Simulation summary

PBE0 predicts that the barium calcium oxide Ba$_3$CaO$_4$ (Amm2) has a high-frequency dielectric constant ε$_∞$ of 3.56, a lowest optical phonon frequency ω$_{opt}$(Γ) of -152 cm^-1 and a highest zone-centre phonon wavenumber with the longitudinal-optical (LO) correction of 464 cm^-1. HSE06 hybrid DFT gives CaFe2O4-type Dy$_2$BaS$_4$ a high-frequency dielectric constant ε$_∞$ of 5.30, a lowest optical phonon frequency ω$_{opt}$(Γ) of 44 cm^-1 and a highest zone-centre phonon wavenumber with the longitudinal-optical (LO) correction of 331 cm^-1.